Formula & System & Method & Remark & Base-10 logarithm of the uptake rate on W(110) relative to Si3N4 at 150 °C & Base-10 logarithm of the uptake rate on W(110) relative to Si3N4 at 250 °C & Base-10 logarithm of the uptake rate on W(110) relative to Si3N4 at 350 °C \\
\hline
bare W(110) versus amorphous Si3N4 with 4.3 NH2 and 4.3 NH per nm² & initial uptake of HfCl4 after the inhibitor bis(dimethylamino)dimethylsilane (100 Pa; a layer with a one-molecule gap in each cell wherever it stays), precursor at 10 Pa & transition-state theory on optB88-vdW//r²SCAN+rVV10 (no better than guessing on published processes) & r2SCAN+rVV10 missed its lab check on sticking probabilities; first steps on ideal surfaces, not a film's selectivity; one patch of a glass that a learned potential made; the slab has a lower form; this approach missed its lab check on selectivity; uptake on Si3N4 may be too high; uptake on W(110) may be too high & 0.0 & 0.0 & 0.0 \\